DFT results

[rev-vdW-DF2] Rb2SrSnTe4 (100) (space group I-42m, #121), 13.0 Å thin film: electron affinity = 3.95 eV
[r²SCAN] Cs2CdGeTe4 (100) (space group I-42m, #121), 9.0 Å thin film: electron affinity = 3.75 eV
[PBEsol] BaSrZr2O6 (100) (space group I-42m, #121), 8.7 Å thin film: electron affinity = 2.23 eV
[HSE12] alpha-copper(I) tetrabromoaluminate (101) (space group P-42c, #112), 5.0 Å thin film: electron affinity = 2.56 eV
[MS-PBEl] Al5AsSb4 (100) (space group Imm2, #44), 6.4 Å thin film: electron affinity = 4.85 eV
[r2SCAN+rVV10] TlNi3O6 (space group C2/m), (010) surface, 16.9 Å film: electron affinity = 5.57 eV
[PBEsol] Cd2OSe (110) (space group Cmc2_1, #36), 10.8 Å thin film (remark: doubtful: the cells may differ in a second way, such as a distortion that only some of them made, so their differences needn't come from the stated change): electron affinity = 4.93 eV
[r²SCAN] Pt3SSe3Te2 (010) (space group Cm, #8), 3.9 Å thin film: electron affinity = 4.45 eV
[WC] tristrontium dibismuthide (11-20) (space group P-3m1, #164), 14.1 Å thin film: electron affinity = 3.14 eV
[WC] MgCd2Se2Te (11-20) (space group P3m1, #156), 4.4 Å thin film: electron affinity = 3.34 eV
[HISS] Cu2HgGeS3Se (010) (space group Cm, #8), 7.8 Å thin film: electron affinity = 4.30 eV
[HSE06] Bi2SbGaTe6 (space group Pm), sheet, 1 layer: electron affinity = 4.78 eV
[rVV10] N2S3Cl2 (space group P21), sheet, 3 layers (remark: doubtful): electron affinity = 4.87 eV
[HSE06] CsKAgSb (110) (space group Ama2, #40), 10.2 Å thin film: electron affinity = 1.29 eV
[PBEsol] InAl3As3Sb (11-20) (space group P3m1, #156), 4.2 Å thin film: electron affinity = 3.75 eV
[r²SCAN] In2PSb, (110) film, about 9 Å thick: electron affinity = 3.76 eV